Calculated properties

Compound; System; Functional; Remark; Result
gas-phase reaction HfCp(NMe2)3 + HF → HfF(NMe2)3 + CpH; -; PBE0-D3(BJ); not checked against measurements; "reaction enthalpy change, ΔH_rxn (298 K) -36.7 kJ/mol; ΔrS(298 K, 1 bar) 46 J/(mol K)"
gas-phase reaction Ti(OiPr)4 + H2S → Ti(OiPr)3(SH) + iPrOH; -; PBE0-D3(BJ); not checked against measurements; "reaction enthalpy change, ΔH_rxn (298 K) 29.0 kJ/mol; ΔrS(298 K, 1 bar) 40 J/(mol K)"
the gas-phase reaction Al(CH3CH(CH2)CH3)2Cl → Al(CH3CH(CH2)CH3)2 + Cl; -; CCSD(T)//PBE0-D3(BJ); not checked against measurements; molar enthalpy of reaction at 298 K 509.6 kJ/mol
vapor-phase ligand metathesis of CoCl2 with BH3 giving CoHCl and BH2Cl; -; ωB97M-V//ωB97X-D3(BJ); not checked against measurements; "enthalpy change from reactants to products at 298 K 57.1 kJ/mol; free enthalpy of reaction ΔrG at 100 °C and 1 bar 49.4 kJ/mol; free enthalpy of reaction ΔrG at 200 °C and 1 bar 46.8 kJ/mol; free enthalpy of reaction ΔrG at 300 °C and 1 bar 44.0 kJ/mol; free enthalpy of reaction ΔrG at 400 °C and 1 bar 41.0 kJ/mol"
the gas-phase reaction Al(C2H5)2I → Al(C2H5)2 + I; -; ωB97M(2)//PBE0-D3(BJ); not checked against measurements; molar enthalpy of reaction at 298 K 369.1 kJ/mol
gas-phase reaction NHNH → H2 + N2; -; r²SCAN-D4//PBE0-D3(BJ); not checked against measurements; molar enthalpy of reaction at 298 K -181.7 kJ/mol
gas-phase reaction SnH3(NiPr2) → SnH4 + iPrN=CMe2; -; r²SCAN-D4//PBE0-D3(BJ); not checked against measurements; reaction enthalpy change, ΔH_rxn (298 K) 45.2 kJ/mol
gas-phase reaction In(NMe2)3 → InH(NMe2)2 + MeN=CH2; -; CCSD(T)//PBE0-D3(BJ); not checked against measurements; reaction enthalpy change, ΔH_rxn (298 K) 80.1 kJ/mol
gas-phase reaction BiH2(NHtBu) → BiH + tBuNH2; -; ωB97M(2)//PBE0-D3(BJ); "not checked against measurements; spin-orbit coupling is treated only roughly"; reaction enthalpy change, ΔH_rxn (298 K) -21.6 kJ/mol
gas-phase reaction CH3C(CH2)NH2 → CH3CCH + NH3; -; ωB97M(2)//PBE0-D3(BJ); not checked against measurements; molar enthalpy of reaction at 298 K 128.2 kJ/mol
gas-phase reaction SiCl4 + H2O → SiCl3OH + HCl; -; ωB97M-V//ωB97X-D3(BJ); -; "enthalpy change from reactants to products at 298 K -21.8 kJ/mol; free enthalpy of reaction ΔrG at 100 °C and 1 bar -28.7 kJ/mol; free enthalpy of reaction ΔrG at 200 °C and 1 bar -30.6 kJ/mol; free enthalpy of reaction ΔrG at 300 °C and 1 bar -32.6 kJ/mol; free enthalpy of reaction ΔrG at 400 °C and 1 bar -34.7 kJ/mol"
gas-phase abstraction Ru(PhEt)(chd) + H → Ru(cyclo[CH2CHCHCHCHCH])(PhEt) + H2; PhEt: ethylbenzene, chd: 1,3-cyclohexadiene; PBE0-D3(BJ)//ωB97X-D3(BJ); the same calculation in ωB97M-V missed its lab check on transition metals' reaction enthalpies; enthalpy change from reactants to products at 298 K -66.8 kJ/mol
the gas-phase reaction Si(OMe)4 + NH3 → Si(NH2)(OMe)3 + MeOH; -; ωB97M(2)//PBE0-D3(BJ); not checked against measurements; reaction enthalpy change, ΔH_rxn (298 K) 49.6 kJ/mol
gas-phase reaction InH2(CF3) → InH + CHF3; -; ωB97M-V//PBE0-D3(BJ); not checked against measurements; "reaction enthalpy change, ΔH_rxn (298 K) -24.7 kJ/mol; ΔrG (298 K, 1 bar) -58 kJ/mol; ΔrG (500 K, 1 bar) -81 kJ/mol; ΔrG (700 K, 1 bar) -102 kJ/mol"
gas-phase reaction Mo(cyclo[CH2CHCHCHCHCHCH])(CO)2 + Si(OH)(NH2)3 → MoH(cyclo[CH2CHCHCHCHCHCH])(OSi(NH2)3)(CO)2; "second reactant: a molecular model of a silanol on nitride; surface modeled: silicon nitride"; PBE0-D3(BJ)//ωB97X-D3(BJ); not checked against measurements; enthalpy change from reactants to products at 298 K -46.5 kJ/mol
gas-phase reaction W(NtBu)2(NMe2)2 + SiH4 → W(NtBu)2H(NMe2) + SiH3(NMe2); -; r²SCAN-D4//PBE0-D3(BJ); not checked against measurements; reaction enthalpy change, ΔH_rxn (298 K) 27.1 kJ/mol